DFT results

compound  symmetry  theory  result
SrNi2P4  Fddd  r²SCAN  Sr 4d partial density of states at the Fermi level per eV per Sr atom 0.14; Ni 3d partial density of states at the Fermi level per eV per Ni atom 0.53; P 3p partial density of states at the Fermi level per eV per P atom 0.23
CaYPd2Ga2  P-3m1  r²SCAN  Ca 3d partial density of states at the Fermi level per eV per Ca atom 0.34; Y 4d partial density of states at the Fermi level per eV per Y atom 0.61; Pd 4d partial density of states at the Fermi level per eV per Pd atom 0.21; Ga 4s partial density of states at the Fermi level per eV per Ga atom 0.035; Ga 4p partial density of states at the Fermi level per eV per Ga atom 0.86
Ag3Zn  Pmmn  r²SCAN  Ag 4d partial density of states at the Fermi level per eV per Ag atom 0.035; Zn 3d partial density of states at the Fermi level per eV per Zn atom 0.004
tetragonal Fe3 Ti2  I4/mmm  r²SCAN  Ti 3d partial density of states at the Fermi level per eV per Ti atom 0.44; Fe 3d partial density of states at the Fermi level per eV per Fe atom 0.58